Computed values

r2SCAN gives an O atom (bonded to 1 In, 2 Ga and 1 Zn at 1.92 to 2.28 Å) in amorphous In-Ga-Zn oxide (In:Ga:Zn = 2:3:1) (defect-free, quenched sample 6) (remark: such values missed their lab check; a learned potential made the glass) a ¹⁷O quadrupolar coupling constant C_Q of 2.61 MHz and a η_Q of 0.19.

r2SCAN gives a Zn atom (bonded to 4 O at 1.86 to 2.07 Å) in amorphous indium gallium zinc oxide with an atomic ratio of In:Ga:Zn = 1:1:4 (defect-free, quenched sample 6) (remark: such values missed their lab check; a learned potential made the glass) an electric quadrupole interaction constant C_Q(⁶⁷Zn) of 24.1 MHz and a η_Q of 0.80.

a mean-field microkinetic model on rev-vdW-DF2 (worse than guessing on published processes) predicts that thermal ALD of Ru films on a Ru(10-11) substrate by alternating pulses of Ru(η4-C4H6)(η6-C6H5Et) and H2O (doses: 10 Pa for 2 s then 100 Pa for 10 s, with 5 s purges, PhEt: ethylbenzene) (remark: this model missed its lab check; the precursor already loosens a ligand as it lands; the model has no sink for the precursor's carbon, so any that stays limits growth; by-products leave only because the model's crowding weakens their binding; self-limited growth) has a net growth per cycle (GPC) of Ru at 300 °C of 1.0 atoms/nm² and a net growth per cycle (GPC) of Ru at 400 °C of 3.5 atoms/nm².

HSE06 on r2SCAN geometries gives an O atom (bonded to 3 Ga at 1.81 to 1.98 Å) in amorphous Ga-Zn oxide (Ga:Zn = 5:1) (defect-free, quenched sample 5) (remark: such values missed their lab check; a learned potential made the glass) a ¹⁷O quadrupolar coupling constant C_Q of 6.03 MHz.

r2SCAN+rVV10 gives the reaction Mg-O-H* + Zr(NMe2)4 → Mg-O-Zr(NMe2)3* + HNMe2 (next cycle's ligand exchange; following O-H* + MgCp2 → O-Mg(C5H5)* + CpH and then O-Mg(C5H5)* + H2O → O-Mg(OH)* + CpH; the grafted Mg is bonded to two O and one OH of the surface) on α-cristobalite SiO2(101) with a single-silanol density of 4.9 nm⁻² (1.63 nm² cell) (remark: the starting surface has a lower form) a TS bond length of the new H-N bond of 1.48 Å, a TS bond length of the new Zr-O bond of 2.14 Å, a TS bond length of the scissile O-H bond of 1.10 Å, a TS bond length of the scissile Zr-N bond of 2.24 Å and a lower bound on the imaginary barrier frequency ω‡ of 491 1/cm.

ωB97M-V/C-PCM//B3LYP-D4 gives the cleavage of the Si–Si bond in the Si cluster model Si(OH)3-SiH2F by aqueous HF2⁻ (3 further explicit waters, etchant at 1 mol/L, associative path) (remark: this method missed its lab check) a Gibbs free energy of the reactant complex relative to the separated reactants at 25 °C of 7.5 kJ/mol, a Gibbs free energy change at 25 °C from the separated reactants to transition state 1 (Si-F bond-forming step) of 40.6 kJ/mol, a free energy of intermediate 1 (adduct) at 25 °C with respect to the separated reactants of 17.6 kJ/mol, a Gibbs free energy of TS2 (Si–Si bond cleavage) relative to the separated reactants at 25 °C of 53.6 kJ/mol, a second-intermediate free energy referenced to the free reactants (bond broken, entering group bonded to the centre, 25 °C) of 27.9 kJ/mol and a relative Gibbs energy of the third transition state (hydrogen transfer, 25 °C, separated reactants = 0) of 35.5 kJ/mol.

harmonic transition-state theory on optB88-vdW//rev-vdW-DF2 predicts that the Al(C2H5)Br2* → AlBr2* + C2H5* step on Al-terminated D0₂₃ ZrAl3(110) (remark: the same calculation in rev-vdW-DF2 missed its lab check on barriers; the saddle is mainly another motion than the bond's breaking) has a decadic logarithm of the forward rate coefficient in s⁻¹ at 200 °C of 8.6, a decadic logarithm of the forward rate coefficient in s⁻¹ at 300 °C of 9.2, a decadic logarithm of the forward rate coefficient in s⁻¹ at 400 °C of 9.7, a log10 of the backward rate constant in site⁻¹ s⁻¹ at 300 °C and unit coverages of 10.7 and a log10 of the reactive uptake coefficient per gas-surface collision at T = 300 °C of 0.0.

ωB97M-V/C-PCM//B3LYP-D4 with no outer waters gives [Ge(OH)5]⁻ + C6H6O3 = [Ge(C6H5O3)(OH)4]⁻ + H2O (aqueous) (ligand, in any protonation state: maltolate) (remark: not checked against measurements, and ωB97M-V/SMD's mean absolute error on binding constants is 9.3 log units) a log10 equilibrium constant (25 °C) of 1.6.

rev-vdW-DF2 predicts that the reaction 1/3 Pt(s) + CH3CH2I(g) → 1/3 PtI3(s) + 3/4 C(s) + 5/4 CH4(g) (remark: not checked against measurements) has a ΔE_elec of reaction of -1.06 eV, a Gibbs free energy of reaction at 200 °C and 1 bar partial pressure of each gas of -1.07 eV, a Gibbs free energy of reaction at 300 °C and 1 bar partial pressure of each gas of -1.07 eV and a Gibbs free energy of reaction at 400 °C and 1 bar partial pressure of each gas of -1.06 eV.

rev-vdW-DF2 predicts that solid Lu(C13H32N3Si2)(hmds)2 (C13H32N3Si2 has SMILES CC(C)N=C([N-]C(C)C)N([Si](C)(C)C)[Si](C)(C)C) (molecular crystal, space group P21/c, 4 formula units per primitive cell, hypothetical packing copied from the Ce analogue) has a density of 1.325 g/cm3 and a unique-axis length of 17.458 Å.

PBEsol on HSE06 geometries predicts that a complex of In-site Mg and In-site Si in bixbyite In2O3 (space group Ia-3) (charge +1, spin 1/2, on the In site with 6 O at a mean 2.18 Å and the In site with 6 O at a mean 2.19 Å, about C1 symmetry, nucleus: In with 6 O at 2.12 to 2.29 Å, 2.24 Å from the atom with the most spin) (remark: a lower, rearranged state exists) has a ¹¹⁵In nuclear quadrupole coupling constant of 138 MHz and a N↑ − N↓ in the atom's Voronoi cell of -0.004 electrons.

HSE06 predicts that an Al vacancy near the interface of SiO2 on the polar faces of Al0.25Ga0.75N (5.8 Å into the Al0.25Ga0.75N from interface 1, the metal face, (0001), of Al0.25Ga0.75N against SiO2, at a site bonded to 4 N) (remark: one site in one model; a metastable level; the defect moves or rebonds away from this site; not converged with the cell's size; an unsure charge correction; this method missed its lab check) has an energy of the +3/+2 transition level relative to the valence-band edge of Al0.25Ga0.75N of 1.34 eV, an E_c − E(+3/+2), Al0.25Ga0.75N of 2.38 eV, a +3/+2 CTL referenced to the VBM of amorphous SiO2 of 2.23 eV and a (+3/+2) charge transition level below the CBM of amorphous SiO2 of 5.24 eV.